{"formula": "InNb2CS2", "sg": "P-3m1", "xc": "optB86b-vdW", "formation energy [eV/atom]": -0.84}
{"formula": "Tl4CdI6", "sg": "P4/mnc", "xc": "r2SCAN+rVV10", "formation energy [eV/atom]": -0.74}
{"formula": "Cs2NaGaI6", "sg": "Fm-3m", "xc": "r2SCAN+rVV10", "formation energy [eV/atom]": -1.19}
{"formula": "Rb4Hf3Se14", "sg": "C2/c", "xc": "r2SCAN+rVV10", "formation energy [eV/atom]": -1.15}
{"formula": "KCdSb", "sg": "P4/nmm", "xc": "r2SCAN+rVV10", "formation energy [eV/atom]": -0.51}
{"formula": "MgHg2ZnS4", "sg": "P-4m2", "xc": "r²SCAN", "formation energy [eV/atom]": -0.75}
{"formula": "LiTi2O3(OH)3", "sg": "Cm", "xc": "r²SCAN", "formation energy [eV/atom]": -2.35}
{"formula": "KIO3 (potassium iodate)", "sg": "P63", "xc": "r²SCAN", "formation energy [eV/atom]": -0.91, "experiment": "KIO3 (monoclinic): formation enthalpy -121.5 kcal/mol, or -1.054 eV/atom (298 K)"}
{"formula": "LiOs2Si2", "sg": "I4/mmm", "xc": "r²SCAN", "formation energy [eV/atom]": -0.24}
{"formula": "CsAlS2", "sg": "C2/c", "xc": "r²SCAN", "formation energy [eV/atom]": -1.56}
{"formula": "PdPt2Ga6", "sg": "P-3m1", "xc": "GGA-PBEsol", "formation energy [eV/atom]": -0.53}
{"formula": "Ca2Pt3Ga", "sg": "R-3m", "xc": "r²SCAN", "formation energy [eV/atom]": -1.05}